First-principles data

TiRu3 (P6_3/mmc), on the lattice of MoRu3
functional: r2SCAN
remark: without LO-TO splitting
highest optical phonon frequency at Γ: 245 cm^-1